Simulation summary

clean m-HfO2(001), surface Hf atom (bonded to 4 O and H; 0.9 Å below the adsorbate-free surface's top heavy atom) beside intact adsorbed B2H6, surface coverage 0.95 nm⁻²; r2SCAN ΔSCF on r2SCAN+rVV10 geometries (remark: its lab check passed, but had no case like this; the surface is metastable, as it has a lower form; at best metastable, as a reacted form is lower; a bond of the surface opens; less sure for a transition metal in a compound); hafnium 4f7/2 core-electron binding energy shift (ΔCEBE) from the same level in the substrate: 0.35 eV; Hf 4f7/2 XPS shift due to initial-state effects, measured from the substrate's own peak: 0.16 eV; ΔBE_final(Hf 4f7/2) vs. substrate peak: 0.19 eV